Computed values

| Compound | Space group | Case | Method | Remark | Result |
|---|---|---|---|---|---|
| MnCoPtGa | F-43m | - | PET-OMat-S (machine-learned potential) | - | volume per atom 13.5 Å³/atom |
| BaHfS3 | Cmmm | I substituting for S (6-fold site), 1 in 18 | HSE06 | - | calculated widest band gap in the vicinity of the Fermi level 1.827 eV; calculated gap between the highest occupied and lowest unoccupied levels 0.000 eV |
| La₂HFCl₄ | C2/m | - | PBEsol+D3(BJ) | doubtful: it includes the strain energy of another functional's geometry | ΔE_f -2.62 eV/atom |
| barium bismuthate (BaBiO₃) | R3 | lead incorporated on the bismuth sublattice (Pb_Bi) (site 2 of 2), 1 in 8 | LDA | - | total spin magnetic moment of the cell 0.998 μB; largest atomic spin magnetic moment 0.062 μB |
| CoCu₂ (001) surface | I4/mmm | 16.5 Å film | r2SCAN | - | magnetization M 0.57 μB per atom |
| cesium hexachlororuthenate(IV) (Cs₂RuCl₆) | Fm3̄m | (110)-oriented surface, 7.2 Å film | r²SCAN+D3(BJ) | - | calculated band-gap energy 0.40 eV |
| K₂SCl₆ (001) surface | C2/m | 11.1 Å film | HSE06 | - | calculated minimum direct band gap 3.184 eV |
| Sn₅Ge₈Si | Cm | antimony incorporated on the tin sublattice (Sb_Sn) (site 2 of 5), 1 in 15 | r2SCAN | - | lattice constant a 7.356 Å; unit cell dimension b 4.238 Å; unit-cell parameter c 24.43 Å; average distance from the dopant site to its 4 nearest neighbors 2.657 Å; per-atom volume change ΔV/V_0 0.601 % |
| NpOS | P4/nmm | neutral Np vacancy, 24-atom cell | r2SCAN | - | total spin magnetic moment of the cell 17.1 μB; largest atomic spin magnetic moment 2.906 μB |
| BaMgBiH | P4/nmm | - | MS-B86bl | - | calculated band-gap energy 0.82 eV |
| Pd₄Sn (100) surface | Fdd2 | 7.2 Å film | PBEsol | doubtful: the cells may differ in a second way, such as a distortion that only some of them made, so their differences needn't come from the stated change | DOS within ~0.2 eV of E_F 0.496 states/eV per atom |
| Ti₂W (110) surface | I4/mmm | 9.0 Å film | PBEsol | - | DOS within ~0.2 eV of E_F 1.591 states/eV per atom |
| Al₄N₂PAs (112̄0) surface | P3m1 | 5.3 Å film | LDA | - | electron affinity (EA) 4.01 eV |
| PtCoO₂ | R3̄m | copper incorporated on the platinum sublattice (Cu_Pt), 1 in 7 | r2SCAN | doubtful: the average over energy may be far from the value at the Fermi level itself, and can even change the other way | DOS within ~0.4 eV of E_F 0.143 states/eV per atom |
| CoPtNi₃Al₃ | Pm | - | r2SCAN | - | lattice constant a 6.266 Å; unit cell dimension b 2.774 Å; unit-cell parameter c 6.273 Å |
| CaMgTl₂Al | F222 | - | LDA | - | DOS within ~0.4 eV of E_F 0.318 states/eV per atom |